Simulation summary

monoclinic hafnium(IV) oxide (P21/c), complex of indium on the hafnium site and scandium on the hafnium site (InHf–ScHf), charge -1, spin 1/2, about C1 symmetry, nucleus: O with 2 Hf at 2.05 to 2.07 Å and 1 Sc at 2.15 Å, 2.4 Å from the atom with the most spin | HSE06 hybrid DFT (remark: a lower, rearranged state exists) | net p spin on the atom (in its PAW sphere) 0.183 electrons
cassiterite (tin(IV) oxide), complex of fluorine on the oxygen site and indium on the tin site (FO–InSn), charge +1, spin 1/2, about Cs symmetry, nucleus: O with 2 Sn at 2.17 to 2.18 Å and 1 In at 2.29 Å, with the most spin | HSE06 hybrid DFT | net p spin on the atom (in its PAW sphere) 0.715 electrons